{"compound": "amorphous indium zinc oxide with an atomic In:Zn ratio of 1:3", "system": "O atom (bonded to 2 In and 1 Zn; 3.09 Å from the defect) at an O vacancy holding one H (charge -1; as H on metal; the missing O was bonded to 4 Zn; nearest metals Zn at 1.3 Å, Zn at 1.7 Å, Zn at 1.7 Å, Zn at 2.8 Å and In at 3.3 Å)", "method": "LAK on r2SCAN geometries", "remark": "such values missed their lab check; a learned potential made the glass; it may ionize in a larger cell; metals trap two of the electrons, and in HSE06 such forms are almost never as stable as charge +1; includes a lasting rearrangement of the glass", "quadrupole coupling C_Q of ¹⁷O [MHz]": 3.56}
{"compound": "α-cristobalite SiO2(101) with 4.9 Si-CH3 per nm²", "system": "etch step (*O)3Si(CH3) + H2O(g) → (*O)2Si(CH3)(OH) + *OH (H2O breaking the Si-O back bond), A_cell = 1.63 nm²", "method": "transition-state theory on rev-vdW-DF2//r2SCAN+rVV10", "remark": "r2SCAN+rVV10 missed its lab check on barriers; a lower path may exist", "log10 of the rate of crossing the barrier in s⁻¹ (from the gas at 1 Torr, per free site, 25 °C)": -22.1, "log10 of the rate of crossing the barrier in s⁻¹ (from the gas at 1 Torr, per free site, 250 °C)": -11.9, "log10 of the rate of crossing the barrier in s⁻¹ (from the gas at 1 Torr, per free site, 600 °C)": -6.4, "log10 of the rate constant of crossing the barrier in s⁻¹ (from the adsorbed state, 25 °C)": -16.6, "log10 of the rate constant of crossing the barrier in s⁻¹ (from the adsorbed state, 250 °C)": -4.6, "log10 of the rate constant of crossing the barrier in s⁻¹ (from the adsorbed state, 600 °C)": 1.8}
{"compound": "methylated silica glass (SiCOH) with three Si atoms for every two methyl groups (simulation cell Si27C18O45H54)", "system": "reaction Si-O + HF → Si-F + H-O of one molecule with one Si-O bond, at one 1.64 Å bond picked for a low product, with the attacked Si bonded to 3 O and 1 C, and the leaving O to 2 Si at an angle of 134° to the bond, in the product", "method": "r2SCAN+rVV10", "remark": "the glass is a bond-switching model", "distance from the attacked Si to the leaving O [Å]": 3.52, "distance from the attacked Si to the molecule's F [Å]": 1.62, "distance from the molecule's F to the transferred H [Å]": 1.94, "distance from the leaving O to the transferred H [Å]": 0.97}
{"compound": "ML GeSe (structure type: SnS)", "system": "at +2% strain along the zigzag axis with the other axis held, uniform polarization reversal at fixed lattice", "method": "HSE06 on r2SCAN+rVV10 geometries", "remark": "not checked against measurements; not at this method's own saddle", "switching barrier [meV per 4-atom cell]": 349.64}
{"compound": "ClF3 on Ru(0001) bearing a (2×2) quarter layer of O at hcp sites", "system": "coverage 0.99 × 10¹⁴ cm⁻², molecular state", "method": "r2SCAN+rVV10", "remark": "partly dissociated, with a bond stretched by over 18%; at best metastable, as a reacted form is lower in r2SCAN+rVV10", "shortest bond from adsorbate F to surface Ru [Å]": 2.05, "largest change in Cl-F bond length on adsorption [Å]": 0.439}
{"compound": "amorphous InGaZnO4 with a surface OH concentration of 6.9 per nm²", "system": "reaction O-H* + WF6 → O-WF5* + HF (first ligand exchange), in-plane supercell area 1.16 nm²", "method": "RPBE//r2SCAN+rVV10", "remark": "r2SCAN+rVV10 missed its lab check on barriers; a lower path may exist; one patch of a glass that a learned potential made; other bonds change too", "activation barrier (from the adsorbed state) [eV]": 0.08, "transition-state energy (relative to the separated reactants) [eV]": 0.04, "reverse barrier (from the adsorbed products) [eV]": 0.67, "overall barrier (largest rise from any state to a later one, desorption included) [eV]": 0.38}
{"compound": "SiCl4 on Si(111) whose top Si atoms each carry one Cl", "system": "coverage 0.87 × 10¹⁴ cm⁻², molecular state", "method": "rev-vdW-DF2//r2SCAN+rVV10", "remark": "not checked against measurements", "adsorption energy (negative if bound) [eV]": -0.28}
{"compound": "HBr adsorbed on the fluorinated m-HfO2(-111) surface with a surface F density of 18.3 nm⁻²", "system": "coverage 0.76 × 10¹⁴ cm⁻², molecular state", "method": "r2SCAN+rVV10", "remark": "the surface is metastable, as it has a lower form", "deformation energy of the surface [eV]": 0.11, "deformation energy of the adsorbate [eV]": 0.00, "interaction energy of the deformed adsorbate and surface [eV]": -0.48, "nonlocal dispersion term of the adsorption energy [eV]": -0.19, "zero-point energy change on adsorption [eV]": 0.05, "highest harmonic wavenumber of the adsorbate [cm-1]": 2598}